Relaxed structures from a DFT study of Mg on Si's site at the Si core of the basal 90° Shockley partial in SiC (P63mc)

They can include metastable forms and reference structures, such as a clean host or a free molecule. Learned potentials proposed many of the starting structures, and made any amorphous part.

The defect in the dipole's cell (C448MgSi447), relaxed in r2SCAN:
896
Lattice="19.5527 -20.1928 -1.5565 17.7566 20.1928 1.5522 0 0 12.3107" pbc="T T T"
Si 8.976 -2.385 -0.186
C 8.891 -5.5 -0.064
C 17.57 -17.967 -0.012
Si 19.364 -17.342 -0.007
C 19.449 -15.45 -0.01
Si 15.933 -14.795 -0.008
Si 21.239 -14.824 -0.011
C 15.967 -12.906 -0.01
C 21.28 -12.922 -0.013
Si 14.203 -12.274 -0.012
Si 19.509 -12.288 -0.012
Si 24.851 -12.312 -0.02
C 14.204 -10.4 -0.014
C 19.52 -10.396 -0.012
C 24.865 -10.401 -0.014
Si 12.429 -9.787 -0.016
Si 17.742 -9.766 -0.012
Si 23.084 -9.757 -0.012
Si 28.433 -9.767 -0.015
C 12.413 -7.913 -0.02
C 17.722 -7.873 -0.012
C 23.077 -7.847 -0.01
C 28.444 -7.839 -0.008
Si 8.884 -7.348 -0.037
Si 14.173 -7.281 -0.014
Si 19.492 -7.241 -0.011
Si 24.86 -7.202 -0.009
Si 30.238 -7.219 -0.011
C 14.133 -5.404 -0.01
C 19.441 -5.35 -0.01
C 24.834 -5.291 -0.005
C 30.267 -5.306 -0.009
Si 10.646 -4.885 -0.02
Si 5.409 -4.809 -0.022
Si 15.878 -4.747 -0.008
Si 21.208 -4.706 -0.012
Si 32.086 -4.704 -0.003
Si 26.626 -4.629 0.032
C 10.655 -3.054 -0.01
C 5.49 -2.923 -0.019
C 15.778 -2.856 -0.002
C 21.095 -2.81 -0.018
C 32.171 -2.797 -0.003
Si 13.993 -2.254 0.001
Si 3.789 -2.237 0.012
Si 19.275 -2.198 -0.01
Si 24.675 -2.121 0.007
Si 30.384 -2.15 -0.004
C 13.789 -0.366 0.026
C 19.067 -0.312 -0.01
C 35.999 -0.305 -0.004
C 30.651 -0.25 -0.02
C 26.584 -2.705 0.089
C 4.053 -0.345 0.072
Si 5.931 0.244 0.123
Si 11.994 0.229 0.07
Si 27.217 0.553 0.434
Si 9.408 0.205 1.202
C 8.072 -3.025 1.362
Si 25.1 0.545 1.426
C 8.968 2.095 1.413
C 20.227 -17.98 1.535
Si 22.036 -17.362 1.538
C 22.115 -15.466 1.53
C 16.803 -15.433 1.529
Si 23.917 -14.852 1.522
Si 18.581 -14.808 1.529
C 13.323 -12.88 1.528
C 18.621 -12.912 1.527
C 23.951 -12.941 1.521
Si 16.854 -12.281 1.527
Si 22.176 -12.296 1.525
C 11.549 -10.405 1.524
C 16.859 -10.398 1.526
C 22.19 -10.396 1.526
C 27.539 -10.414 1.523
Si 9.773 -9.799 1.52
Si 15.084 -9.775 1.526
Si 20.408 -9.762 1.527
Si 25.76 -9.758 1.525
C 9.766 -7.936 1.509
C 15.065 -7.892 1.524
C 20.393 -7.862 1.528
C 25.763 -7.837 1.529
Si 11.531 -7.321 1.524
Si 16.826 -7.256 1.527
Si 22.169 -7.226 1.528
Si 27.551 -7.197 1.536
C 6.257 -5.452 1.515
C 11.511 -5.46 1.528
C 16.777 -5.37 1.53
C 22.123 -5.331 1.529
C 27.562 -5.28 1.548
Si 8.03 -4.874 1.456
Si 13.245 -4.785 1.528
Si 18.531 -4.725 1.529
Si 23.898 -4.677 1.529
Si 29.387 -4.67 1.542
C 2.888 -2.869 1.542
C 13.171 -2.895 1.54
C 18.419 -2.832 1.53
C 23.786 -2.781 1.525
C 29.46 -2.771 1.55
Si 6.373 -2.356 1.526
Si 11.399 -2.31 1.525
Si 16.616 -2.216 1.539
Si 21.949 -2.174 1.524
Si 33.121 -2.183 1.54
C 21.709 -0.291 1.512
C 33.363 -0.287 1.517
Si 19.906 0.33 1.529
Si 35.163 0.335 1.533
C 14.386 2.177 1.548
C 19.729 2.221 1.535
Si 5.179 2.796 1.545
Si 10.754 2.756 1.515
Si 16.157 2.821 1.543
Si 21.472 2.868 1.532
C 5.245 4.696 1.536
C 10.688 4.658 1.53
C 16.069 4.711 1.54
C 21.395 4.753 1.539
C 31.916 4.779 1.546
Si 7.054 5.306 1.508
Si 12.47 5.313 1.538
Si 17.839 5.355 1.539
Si 23.144 5.412 1.544
Si 28.418 5.465 1.548
C 7.075 7.227 1.527
C 12.444 7.223 1.54
C 17.798 7.251 1.541
C 23.116 7.291 1.542
C 28.423 7.329 1.541
Si 10.654 7.849 1.538
Si 16.013 7.868 1.542
Si 21.34 7.892 1.541
Si 26.648 7.926 1.544
C 10.658 9.766 1.543
C 16.007 9.763 1.544
C 21.327 9.77 1.54
C 26.644 9.786 1.536
Si 14.23 10.398 1.545
Si 19.557 10.398 1.542
Si 24.867 10.39 1.537
C 14.252 12.305 1.549
C 19.571 12.289 1.545
C 24.866 12.257 1.534
Si 16.04 12.927 1.548
Si 21.347 12.902 1.542
C 21.389 14.784 1.543
Si 27.667 -2.098 1.612
C 11.158 -0.42 1.592
C 1.341 -0.317 1.552
C 16.4 -0.331 1.555
Si 3.15 0.303 1.569
Si 14.576 0.285 1.581
Si 29.936 0.391 1.571
C 3.349 2.194 1.552
C 30.08 2.286 1.565
C 24.905 2.397 1.551
Si 31.85 2.895 1.554
Si 26.651 3.01 1.599
C 26.657 4.864 1.572
C 16.096 14.823 1.552
Si 17.891 15.449 1.551
C 18.002 17.347 1.558
Si 16.253 17.992 1.556
C 6.744 -0.521 1.759
C 28.185 -0.246 1.779
C 8.277 -0.525 2.472
Si 8.809 -2.355 2.905
Si 8.883 -7.335 3.044
C 8.879 -5.475 3.019
Si 10.62 -4.829 3.048
Si 24.681 -2.118 3.038
C 30.829 -0.251 3.045
C 24.379 -0.237 2.989
Si 22.548 0.362 3.039
Si 7.94 2.718 2.972
C 7.952 4.64 3.026
C 17.573 -17.965 3.07
Si 19.363 -17.34 3.072
C 19.449 -15.448 3.069
Si 15.946 -14.78 3.068
Si 21.237 -14.823 3.067
C 15.975 -12.896 3.067
C 21.28 -12.921 3.065
Si 14.206 -12.275 3.068
Si 19.509 -12.288 3.067
Si 24.853 -12.314 3.058
C 14.206 -10.402 3.065
C 19.519 -10.396 3.067
C 24.866 -10.402 3.064
Si 12.432 -9.791 3.063
Si 17.741 -9.766 3.066
Si 23.084 -9.758 3.066
Si 28.433 -9.767 3.065
C 12.42 -7.923 3.058
C 17.721 -7.874 3.067
C 23.077 -7.847 3.067
C 28.444 -7.839 3.075
Si 14.175 -7.282 3.062
Si 19.491 -7.241 3.067
Si 24.86 -7.202 3.067
Si 30.237 -7.213 3.08
C 14.137 -5.405 3.063
C 19.439 -5.351 3.069
C 24.834 -5.292 3.067
C 30.266 -5.296 3.092
Si 5.409 -4.815 3.065
Si 15.878 -4.745 3.069
Si 21.204 -4.707 3.067
Si 32.09 -4.703 3.081
Si 26.624 -4.626 3.073
C 5.495 -2.937 3.073
C 10.577 -2.934 3.055
C 15.776 -2.852 3.076
C 21.088 -2.813 3.065
C 32.186 -2.806 3.088
C 26.572 -2.695 3.07
Si 3.784 -2.247 3.082
Si 13.985 -2.247 3.084
Si 19.272 -2.198 3.07
Si 30.415 -2.116 3.088
C 13.706 -0.365 3.139
C 3.968 -0.348 3.113
C 19.059 -0.313 3.066
C 36.006 -0.304 3.08
Si 5.764 0.241 3.148
Si 0.504 0.321 3.096
Si 17.256 0.312 3.082
Si 32.569 0.359 3.072
C 6.065 2.131 3.068
C 11.664 2.119 3.086
C 17.074 2.204 3.078
C 22.348 2.25 3.075
C 32.709 2.254 3.081
C 27.524 2.384 3.139
Si 13.456 2.781 3.088
Si 18.828 2.844 3.074
Si 24.06 2.942 3.092
Si 34.482 2.871 3.081
Si 29.272 3.004 3.097
C 13.378 4.679 3.079
C 18.741 4.731 3.077
C 24.023 4.813 3.093
C 29.296 4.856 3.082
Si 9.758 5.276 3.065
Si 15.159 5.333 3.081
Si 20.499 5.377 3.077
Si 31.065 5.439 3.084
Si 25.774 5.462 3.099
C 9.757 7.204 3.075
C 15.123 7.237 3.081
C 20.462 7.266 3.079
C 25.765 7.326 3.085
Si 7.977 7.859 3.07
Si 13.334 7.857 3.081
Si 18.683 7.879 3.079
Si 23.99 7.914 3.081
Si 29.307 7.924 3.08
C 13.333 9.763 3.084
C 18.671 9.766 3.081
C 23.981 9.779 3.077
Si 11.554 10.412 3.084
Si 16.898 10.398 3.083
Si 22.209 10.396 3.079
C 11.571 12.334 3.09
C 16.919 12.297 3.086
C 22.216 12.276 3.08
Si 13.368 12.944 3.088
Si 18.699 12.919 3.085
Si 23.99 12.873 3.072
C 13.415 14.844 3.092
C 18.753 14.809 3.088
Si 20.539 15.429 3.085
Si 15.224 15.462 3.092
C 15.331 17.362 3.095
Si 18.91 17.979 3.097
Si 11.825 0.22 3.186
Si 27.873 0.572 3.452
Si 8.34 0.214 4.294
C 8.058 -3.004 4.495
Si 29.976 0.539 4.504
C 8.795 2.081 4.503
C 20.221 -17.979 4.613
Si 22.031 -17.36 4.614
C 22.113 -15.465 4.606
C 16.801 -15.434 4.607
Si 23.915 -14.851 4.598
Si 18.579 -14.809 4.608
C 13.32 -12.886 4.606
C 18.62 -12.913 4.606
C 23.95 -12.94 4.598
Si 16.854 -12.281 4.607
Si 22.175 -12.296 4.603
C 11.549 -10.405 4.601
C 16.859 -10.397 4.606
C 22.19 -10.396 4.604
C 27.538 -10.414 4.6
Si 9.773 -9.802 4.596
Si 15.084 -9.773 4.604
Si 20.408 -9.761 4.605
Si 25.76 -9.757 4.603
C 9.767 -7.939 4.582
C 15.064 -7.889 4.603
C 20.394 -7.86 4.606
C 25.762 -7.834 4.607
Si 11.53 -7.319 4.588
Si 16.826 -7.255 4.606
Si 22.171 -7.223 4.606
Si 27.546 -7.185 4.612
C 6.257 -5.458 4.597
C 11.51 -5.455 4.581
C 16.776 -5.37 4.608
C 22.128 -5.325 4.606
C 27.538 -5.254 4.621
Si 8.021 -4.865 4.555
Si 13.251 -4.796 4.602
Si 18.531 -4.725 4.608
Si 23.906 -4.67 4.604
Si 29.339 -4.608 4.616
C 2.889 -2.863 4.623
C 13.186 -2.916 4.612
C 18.42 -2.831 4.611
C 23.812 -2.766 4.595
C 29.337 -2.628 4.616
Si 11.418 -2.363 4.625
Si 6.377 -2.297 4.609
Si 16.619 -2.216 4.615
Si 21.956 -2.17 4.599
Si 33.134 -2.178 4.617
C 1.352 -0.316 4.648
C 16.416 -0.33 4.622
C 21.698 -0.29 4.578
C 33.384 -0.286 4.613
Si 14.603 0.287 4.639
Si 19.899 0.33 4.6
Si 35.166 0.336 4.621
Si 25.091 0.398 4.569
C 3.362 2.189 4.637
C 14.402 2.18 4.622
C 19.719 2.221 4.613
C 24.946 2.297 4.617
C 30.141 2.394 4.621
Si 10.684 2.683 4.598
Si 5.198 2.782 4.629
Si 16.166 2.824 4.619
Si 21.459 2.869 4.611
Si 31.889 2.938 4.621
C 10.655 4.617 4.61
C 5.252 4.686 4.616
C 16.074 4.713 4.618
C 21.39 4.755 4.615
C 31.938 4.811 4.62
C 26.652 4.852 4.634
Si 7.061 5.292 4.588
Si 12.453 5.293 4.616
Si 17.842 5.356 4.617
Si 23.134 5.428 4.619
Si 28.417 5.457 4.628
C 7.078 7.219 4.605
C 12.436 7.212 4.618
C 17.8 7.251 4.619
C 23.11 7.301 4.618
C 28.422 7.325 4.62
Si 10.652 7.85 4.615
Si 16.015 7.868 4.619
Si 21.337 7.896 4.618
Si 26.647 7.928 4.62
C 10.658 9.766 4.62
C 16.008 9.764 4.621
C 21.325 9.773 4.618
C 26.643 9.786 4.612
Si 14.231 10.4 4.622
Si 19.556 10.399 4.62
Si 24.867 10.393 4.614
C 14.253 12.307 4.626
C 19.57 12.289 4.623
C 24.867 12.262 4.611
Si 16.041 12.928 4.626
Si 21.345 12.901 4.62
C 16.097 14.822 4.629
C 21.388 14.782 4.622
Si 17.893 15.45 4.629
C 18.006 17.348 4.635
Si 16.256 17.992 4.635
Si 27.369 -2.06 4.662
C 6.593 -0.401 4.689
C 26.834 -0.231 4.724
Si 3.175 0.298 4.671
Si 26.656 2.994 4.655
C 11.028 -0.534 4.835
C 9.485 -0.553 5.512
Si 8.976 -2.385 5.97
C 19.446 -15.451 6.148
Si 15.929 -14.797 6.143
Si 21.237 -14.825 6.146
C 15.966 -12.907 6.143
C 21.28 -12.923 6.143
Si 14.203 -12.274 6.144
Si 19.508 -12.289 6.145
Si 24.851 -12.312 6.136
C 14.204 -10.4 6.142
C 19.52 -10.397 6.145
C 24.864 -10.401 6.141
Si 12.429 -9.787 6.14
Si 17.742 -9.766 6.145
Si 23.083 -9.758 6.143
Si 28.433 -9.766 6.14
C 12.413 -7.913 6.135
C 17.722 -7.873 6.145
C 23.076 -7.848 6.145
C 28.443 -7.837 6.147
Si 8.884 -7.349 6.119
Si 14.173 -7.281 6.142
Si 19.492 -7.24 6.145
Si 24.857 -7.203 6.146
Si 30.236 -7.214 6.139
C 8.891 -5.5 6.091
C 14.133 -5.404 6.145
C 19.442 -5.349 6.147
C 24.829 -5.294 6.15
C 30.265 -5.3 6.136
Si 10.646 -4.885 6.135
Si 5.409 -4.809 6.134
Si 15.878 -4.747 6.148
Si 21.208 -4.704 6.146
Si 32.083 -4.695 6.147
C 10.655 -3.054 6.145
C 5.49 -2.923 6.137
C 21.097 -2.807 6.145
C 32.169 -2.792 6.141
Si 19.275 -2.196 6.15
Si 30.382 -2.103 6.14
C 24.245 -0.259 6.096
C 30.718 -0.217 6.079
Si 22.499 0.356 6.127
Si 32.514 0.371 6.123
C 11.691 2.12 6.141
C 22.343 2.251 6.143
Si 7.952 2.722 6.091
Si 24.057 2.951 6.139
C 7.956 4.643 6.126
C 24.021 4.819 6.146
Si 9.758 5.28 6.144
Si 7.977 7.859 6.147
C 17.562 -17.967 6.151
Si 19.359 -17.344 6.152
Si 26.617 -4.631 6.175
C 15.78 -2.856 6.154
C 26.554 -2.713 6.218
Si 13.993 -2.253 6.157
Si 3.789 -2.237 6.168
Si 24.652 -2.119 6.16
C 13.79 -0.366 6.181
C 4.052 -0.344 6.229
C 19.07 -0.311 6.155
C 35.995 -0.304 6.167
Si 11.995 0.229 6.226
Si 0.49 0.323 6.177
Si 17.251 0.312 6.166
C 6.096 2.14 6.185
C 17.072 2.204 6.162
C 32.7 2.257 6.158
C 27.498 2.378 6.191
Si 13.469 2.793 6.152
Si 18.829 2.841 6.157
Si 34.476 2.87 6.161
Si 29.255 2.957 6.163
C 13.383 4.686 6.155
C 18.742 4.73 6.157
C 29.287 4.829 6.164
Si 15.162 5.337 6.155
Si 20.501 5.375 6.157
Si 31.056 5.428 6.158
Si 25.772 5.47 6.163
C 9.758 7.207 6.152
C 15.125 7.238 6.157
C 20.463 7.265 6.158
C 25.763 7.333 6.155
Si 13.335 7.856 6.156
Si 18.683 7.879 6.158
Si 23.989 7.915 6.157
Si 29.308 7.925 6.158
C 13.335 9.761 6.159
C 18.672 9.766 6.159
C 23.98 9.781 6.154
Si 11.556 10.408 6.16
Si 16.898 10.398 6.161
Si 22.209 10.396 6.157
C 11.577 12.324 6.165
C 16.919 12.297 6.164
C 22.216 12.275 6.157
Si 13.37 12.943 6.167
Si 18.699 12.919 6.163
Si 23.991 12.87 6.152
C 13.421 14.842 6.171
C 18.753 14.81 6.167
Si 20.539 15.432 6.165
Si 15.227 15.462 6.17
C 15.339 17.36 6.173
Si 18.911 17.98 6.179
Si 5.931 0.244 6.279
Si 27.184 0.548 6.4
Si 9.408 0.205 7.357
C 8.073 -3.025 7.517
C 28.243 -0.369 7.494
Si 25.091 0.569 7.531
Si 8.03 -4.874 7.612
Si 29.884 0.386 7.619
C 8.968 2.095 7.568
C 20.222 -17.981 7.692
Si 22.034 -17.363 7.694
C 22.114 -15.467 7.686
C 16.791 -15.438 7.685
Si 23.916 -14.852 7.678
Si 18.574 -14.811 7.685
C 13.324 -12.884 7.683
C 18.617 -12.915 7.683
C 23.95 -12.941 7.677
Si 16.85 -12.285 7.683
Si 22.176 -12.297 7.682
C 11.549 -10.407 7.68
C 16.858 -10.401 7.683
C 22.19 -10.396 7.683
C 27.539 -10.413 7.678
Si 9.773 -9.803 7.676
Si 15.083 -9.776 7.681
Si 20.408 -9.762 7.683
Si 25.76 -9.757 7.68
C 9.766 -7.938 7.665
C 15.065 -7.892 7.68
C 20.394 -7.861 7.684
C 25.763 -7.836 7.684
Si 11.531 -7.322 7.68
Si 16.826 -7.256 7.683
Si 22.171 -7.224 7.684
Si 27.55 -7.192 7.69
C 6.257 -5.452 7.671
C 11.511 -5.461 7.683
C 16.777 -5.37 7.686
C 22.126 -5.328 7.686
C 27.56 -5.273 7.699
Si 13.245 -4.785 7.683
Si 18.532 -4.725 7.686
Si 23.902 -4.673 7.689
Si 29.393 -4.68 7.694
C 2.887 -2.869 7.699
C 13.171 -2.895 7.695
C 18.42 -2.832 7.688
C 23.794 -2.773 7.694
C 29.475 -2.801 7.697
Si 6.373 -2.356 7.682
Si 11.399 -2.31 7.68
Si 16.617 -2.216 7.695
Si 21.955 -2.172 7.69
Si 33.103 -2.182 7.69
Si 27.691 -2.11 7.675
C 11.158 -0.421 7.747
C 1.34 -0.317 7.712
C 16.4 -0.331 7.713
C 21.723 -0.287 7.694
C 33.314 -0.283 7.691
Si 3.149 0.303 7.726
Si 14.577 0.285 7.737
Si 19.912 0.331 7.699
Si 35.138 0.336 7.701
C 3.348 2.194 7.709
C 14.386 2.177 7.704
C 19.732 2.222 7.696
C 30.067 2.278 7.693
C 24.901 2.411 7.684
Si 5.178 2.796 7.701
Si 10.754 2.756 7.67
Si 16.158 2.821 7.7
Si 21.475 2.869 7.691
Si 31.834 2.891 7.69
Si 26.654 3.038 7.73
C 5.245 4.696 7.692
C 10.688 4.658 7.686
C 16.07 4.711 7.696
C 21.398 4.753 7.697
C 31.913 4.777 7.696
C 26.648 4.89 7.695
Si 7.054 5.306 7.664
Si 12.47 5.313 7.694
Si 17.84 5.355 7.696
Si 23.148 5.412 7.7
Si 28.419 5.463 7.701
C 7.075 7.227 7.682
C 12.444 7.223 7.696
C 17.799 7.251 7.697
C 23.118 7.291 7.698
C 28.426 7.329 7.697
Si 10.654 7.85 7.693
Si 16.014 7.868 7.697
Si 21.342 7.891 7.697
Si 26.648 7.922 7.698
C 10.658 9.767 7.698
C 16.007 9.763 7.699
C 21.328 9.77 7.696
C 26.644 9.784 7.69
Si 14.23 10.399 7.7
Si 19.557 10.398 7.698
Si 24.867 10.389 7.693
C 14.252 12.306 7.705
C 19.571 12.289 7.701
C 24.866 12.257 7.689
Si 16.04 12.928 7.704
Si 21.347 12.902 7.698
C 16.095 14.823 7.709
C 21.389 14.784 7.699
Si 17.891 15.45 7.708
C 18.001 17.347 7.715
Si 16.252 17.992 7.714
C 6.745 -0.521 7.915
C 8.278 -0.525 8.627
Si 8.81 -2.356 9.06
Si 7.941 2.718 9.127
C 17.557 -17.968 9.224
Si 19.355 -17.343 9.227
C 19.443 -15.451 9.224
Si 15.931 -14.795 9.224
Si 21.235 -14.824 9.222
C 15.967 -12.907 9.223
C 21.278 -12.922 9.22
Si 14.203 -12.278 9.222
Si 19.507 -12.289 9.222
Si 24.853 -12.314 9.213
C 14.205 -10.404 9.221
C 19.519 -10.397 9.222
C 24.866 -10.402 9.219
Si 12.431 -9.792 9.218
Si 17.741 -9.768 9.222
Si 23.085 -9.756 9.221
Si 28.432 -9.766 9.22
C 12.42 -7.924 9.213
C 17.722 -7.874 9.222
C 23.081 -7.844 9.222
C 28.443 -7.839 9.229
Si 8.884 -7.336 9.199
Si 14.175 -7.282 9.217
Si 19.492 -7.241 9.223
Si 24.865 -7.198 9.223
Si 30.237 -7.221 9.235
C 8.88 -5.476 9.174
C 14.136 -5.405 9.218
C 19.44 -5.351 9.224
C 24.844 -5.283 9.223
C 30.266 -5.312 9.248
Si 5.409 -4.815 9.22
Si 10.62 -4.829 9.203
Si 15.878 -4.746 9.224
Si 21.206 -4.706 9.224
Si 32.083 -4.704 9.234
Si 26.639 -4.609 9.23
C 5.496 -2.938 9.229
C 10.577 -2.934 9.21
C 15.775 -2.853 9.231
C 21.091 -2.814 9.225
C 32.166 -2.797 9.241
C 26.615 -2.657 9.228
Si 3.784 -2.247 9.237
Si 13.984 -2.247 9.239
Si 19.273 -2.199 9.228
Si 30.376 -2.152 9.243
Si 24.722 -2.116 9.2
C 19.061 -0.314 9.228
C 35.991 -0.304 9.239
C 24.502 -0.22 9.172
C 30.638 -0.249 9.227
Si 17.258 0.311 9.24
Si 22.595 0.373 9.212
Mg 27.419 0.446 9.168
Si 32.494 0.369 9.233
C 6.066 2.131 9.223
C 11.664 2.119 9.241
C 17.076 2.204 9.236
C 22.366 2.253 9.233
C 32.67 2.251 9.239
C 27.486 2.492 9.241
Si 13.456 2.781 9.244
Si 18.832 2.844 9.232
Si 24.082 2.94 9.248
Si 34.462 2.867 9.237
Si 29.214 2.971 9.214
C 7.952 4.64 9.181
C 13.378 4.679 9.235
C 18.743 4.731 9.233
C 29.301 4.841 9.236
Si 9.758 5.276 9.22
Si 15.158 5.334 9.236
Si 20.503 5.376 9.234
Si 31.056 5.432 9.233
C 9.757 7.204 9.23
C 15.123 7.237 9.236
C 20.463 7.265 9.235
C 25.768 7.323 9.242
Si 7.977 7.859 9.225
Si 13.334 7.857 9.237
Si 18.684 7.879 9.235
Si 23.994 7.911 9.237
Si 29.309 7.922 9.236
C 13.333 9.763 9.239
C 18.672 9.766 9.237
C 23.983 9.777 9.233
Si 11.554 10.413 9.237
Si 16.899 10.398 9.238
Si 22.211 10.395 9.235
C 11.57 12.335 9.242
C 16.919 12.297 9.242
C 22.217 12.275 9.235
Si 13.366 12.946 9.242
Si 18.699 12.919 9.241
Si 23.991 12.872 9.228
C 13.411 14.848 9.246
C 18.753 14.809 9.244
Si 20.538 15.429 9.241
Si 15.219 15.466 9.246
C 13.704 -0.366 9.294
C 3.971 -0.349 9.268
Si 5.765 0.241 9.303
Si 11.824 0.22 9.342
Si 0.497 0.32 9.254
C 24.033 4.81 9.251
Si 25.786 5.456 9.254
C 15.32 17.367 9.25
Si 18.909 17.979 9.254
Si 8.34 0.214 10.449
C 9.767 -7.94 10.737
Si 11.53 -7.32 10.743
C 11.51 -5.455 10.736
Si 8.022 -4.865 10.71
C 8.058 -3.004 10.651
C 23.83 -2.761 10.75
C 21.725 -0.291 10.733
C 8.795 2.081 10.658
Si 7.061 5.292 10.743
C 20.222 -17.979 10.763
Si 22.031 -17.36 10.767
C 22.113 -15.465 10.759
C 16.793 -15.438 10.763
Si 23.915 -14.851 10.752
Si 18.576 -14.811 10.763
C 13.319 -12.891 10.762
C 18.618 -12.915 10.761
C 23.95 -12.94 10.752
Si 16.851 -12.285 10.762
Si 22.176 -12.296 10.757
C 11.55 -10.407 10.757
C 16.858 -10.4 10.76
C 22.19 -10.395 10.759
C 27.538 -10.415 10.755
Si 9.773 -9.803 10.751
Si 15.083 -9.774 10.759
Si 20.409 -9.761 10.76
Si 25.76 -9.757 10.758
C 15.064 -7.89 10.758
C 20.396 -7.86 10.761
C 25.762 -7.834 10.762
Si 16.826 -7.256 10.76
Si 22.174 -7.222 10.761
Si 27.546 -7.186 10.767
C 6.258 -5.458 10.752
C 16.776 -5.37 10.763
C 22.133 -5.323 10.761
C 27.54 -5.254 10.781
Si 13.251 -4.796 10.757
Si 18.531 -4.726 10.763
Si 23.914 -4.666 10.759
Si 29.347 -4.634 10.776
C 2.889 -2.864 10.778
C 13.185 -2.917 10.767
C 18.417 -2.833 10.765
C 29.358 -2.68 10.786
Si 11.418 -2.363 10.78
Si 6.377 -2.297 10.764
Si 16.617 -2.217 10.77
Si 21.968 -2.172 10.754
Si 33.118 -2.184 10.771
C 6.594 -0.402 10.844
C 1.355 -0.317 10.799
C 16.412 -0.331 10.776
C 33.329 -0.286 10.766
Si 3.177 0.298 10.824
Si 14.601 0.286 10.794
Si 19.912 0.33 10.754
Si 35.144 0.335 10.774
Si 25.224 0.422 10.786
Si 29.989 0.509 10.769
C 3.362 2.188 10.791
C 14.401 2.18 10.777
C 19.73 2.222 10.768
C 24.97 2.3 10.787
C 30.054 2.332 10.782
Si 10.684 2.683 10.754
Si 5.199 2.781 10.784
Si 16.165 2.824 10.774
Si 21.472 2.869 10.769
Si 31.848 2.914 10.777
Si 26.686 2.982 10.794
C 10.655 4.617 10.765
C 5.252 4.686 10.771
C 16.074 4.713 10.773
C 21.396 4.755 10.772
C 31.912 4.787 10.777
C 26.658 4.853 10.807
Si 12.453 5.293 10.771
Si 17.842 5.357 10.772
Si 23.143 5.423 10.777
Si 28.421 5.448 10.779
C 7.078 7.219 10.76
C 12.436 7.212 10.773
C 17.8 7.252 10.774
C 23.114 7.298 10.775
C 28.426 7.319 10.776
Si 10.652 7.85 10.77
Si 16.014 7.869 10.774
Si 21.34 7.894 10.774
Si 26.65 7.92 10.778
C 10.658 9.767 10.775
C 16.007 9.764 10.776
C 21.327 9.771 10.774
C 26.644 9.781 10.769
Si 14.23 10.401 10.777
Si 19.557 10.398 10.776
Si 24.869 10.39 10.77
C 14.252 12.308 10.78
C 19.571 12.288 10.778
C 24.868 12.26 10.766
Si 16.04 12.929 10.78
Si 21.346 12.901 10.775
C 16.094 14.825 10.784
C 21.388 14.782 10.777
Si 17.891 15.451 10.784
C 18 17.35 10.791
Si 16.248 17.992 10.79
Si 27.448 -2.066 10.851
C 11.028 -0.534 10.991
C 27.137 -0.235 11.081
C 9.485 -0.553 11.668
Si 7.952 2.722 12.246
C 24.301 -0.256 12.252
Si 0.493 0.322 12.324
Si 17.25 0.311 12.317
Si 22.531 0.357 12.274
Si 32.512 0.367 12.305
C 6.097 2.14 12.34
C 11.691 2.12 12.296
C 17.073 2.203 12.314
C 22.357 2.249 12.301
C 32.676 2.25 12.313
Si 13.468 2.793 12.307
Si 18.83 2.842 12.309
Si 24.074 2.945 12.306
Si 34.468 2.867 12.316
C 7.956 4.643 12.281
C 13.383 4.686 12.31
C 18.742 4.73 12.311
C 24.028 4.813 12.309
C 29.287 4.821 12.325
Si 9.759 5.28 12.3
Si 15.161 5.337 12.31
Si 20.502 5.376 12.311
Si 31.052 5.424 12.32
Si 25.782 5.456 12.33
C 9.758 7.207 12.308
C 15.124 7.238 12.312
C 20.463 7.265 12.312
C 25.766 7.323 12.32
Si 7.977 7.859 12.302
Si 13.335 7.855 12.311
Si 18.683 7.879 12.313
Si 23.992 7.911 12.314
Si 29.307 7.923 12.312
C 13.335 9.76 12.314
C 18.672 9.766 12.314
C 23.982 9.778 12.31
Si 11.556 10.406 12.316
Si 16.898 10.398 12.316
Si 22.21 10.395 12.312
C 11.577 12.321 12.322
C 16.918 12.297 12.319
C 22.217 12.274 12.313
Si 13.369 12.942 12.321
Si 18.699 12.919 12.318
Si 23.991 12.87 12.307
C 13.418 14.844 12.326
C 18.753 14.81 12.321
Si 20.539 15.432 12.319
Si 15.224 15.463 12.325
C 15.328 17.364 12.329
Si 18.911 17.98 12.332
C 27.497 2.376 12.394
Si 29.236 2.953 12.355
